formula, symmetry, case, theory, result
K2NaOsO6, "Fm-3m, No. 225", -, DFT-PBE, mass density 4.25 g/cm³; signed distance to the hull of all other phases (positive above) 80 meV per atom; crystal binding energy relative to isolated atoms 4.28 eV/atom; total DOS at the Fermi energy 0.71 per eV per atom
BaSrFe4O8, "Cmc21, No. 36", -, DFT-r2SCAN, mass density 4.67 g/cm³; signed distance to the hull of all other phases (positive above) 13 meV per atom; crystal binding energy relative to isolated atoms 5.40 eV/atom
K4Pt3Ge5, "R3, No. 146", non-spin-polarized, DFT-r2SCAN, mass density 5.91 g/cm³; crystal binding energy relative to isolated atoms 3.70 eV/atom; total DOS at the Fermi energy 0.31 per eV per atom
Ca2Zn2HfN4, R-3m, -, DFT-r2SCAN, mass density 6.55 g/cm³; signed distance to the hull of all other phases (positive above) 16 meV per atom; crystal binding energy relative to isolated atoms 4.72 eV/atom